{"compound": "SnGe3Se3Te", "space_group": "Amm2", "system": "+1% biaxial strain in the (100) plane", "method": "DFT-r2SCAN", "onset of strong absorption (10 per μm) [eV]": 0.977, "reflectance at 589 nm [%]": 64.92, "refractive index at 589 nm": 4.834, "extinction coefficient at 589 nm": 4.592, "refractive index at 193 nm": 1.153, "extinction coefficient at 193 nm": 1.970}
{"compound": "ordered Ga0.8Al0.2P", "space_group": "I-4m2", "system": "at 4.5 GPa", "method": "DD-r2SCANH", "onset of strong absorption (10 per μm) [eV]": 3.820, "reflectance at 589 nm [%]": 25.88, "refractive index at 589 nm": 3.071, "extinction coefficient at 589 nm": 0.000, "extinction coefficient at 193 nm": 3.108}
{"compound": "Rb3SF", "space_group": "Pm-3m", "method": "DSH", "onset of strong absorption (10 per μm) [eV]": 5.020, "reflectance at 589 nm [%]": 7.255, "refractive index at 589 nm": 1.737, "extinction coefficient at 589 nm": 0.000, "refractive index at 193 nm": 2.345, "extinction coefficient at 193 nm": 0.957}
{"compound": "CaBiO3", "space_group": "R-3", "method": "DFT-HSE06", "onset of strong absorption (10 per μm) [eV]": 2.158, "reflectance at 589 nm [%]": 28.89, "refractive index at 589 nm": 3.303, "extinction coefficient at 589 nm": 0.251, "refractive index at 193 nm": 2.547, "extinction coefficient at 193 nm": 1.142}
{"compound": "α-germanium monosulfide", "measured": "refractive index 3.267 (at 589 nm)", "method": "PBE0-1/3", "onset of strong absorption (10 per μm) [eV]": 3.784, "reflectance at 589 nm [%]": 25.72, "refractive index at 589 nm": 3.058, "refractive index at 193 nm": 3.295, "extinction coefficient at 193 nm": 2.768}
{"compound": "NiC2O4", "space_group": "P21/c", "method": "r2SCANh", "remark": "doubtful: the result may have an error that comes from the set-up or the analysis", "onset of strong absorption (10 per μm) [eV]": 4.280, "reflectance at 589 nm [%]": 10.07, "refractive index at 589 nm": 1.930, "refractive index at 193 nm": 1.949, "extinction coefficient at 193 nm": 0.735}
{"compound": "Na4Y2ScInS8", "space_group": "C2/m", "system": "+3% biaxial strain in (100), no Poisson relaxation", "method": "DFT-r2SCAN", "onset of strong absorption (10 per μm) [eV]": 2.987, "reflectance at 589 nm [%]": 18.90, "refractive index at 589 nm": 2.536, "extinction coefficient at 589 nm": 0.070, "refractive index at 193 nm": 2.149, "extinction coefficient at 193 nm": 1.633}
{"compound": "Ruddlesden–Popper K3Cd2F7", "method": "DFT-r2SCAN", "onset of strong absorption (10 per μm) [eV]": 6.185, "reflectance at 589 nm [%]": 3.402, "refractive index at 589 nm": 1.452, "extinction coefficient at 589 nm": 0.000, "refractive index at 193 nm": 1.691, "extinction coefficient at 193 nm": 0.233}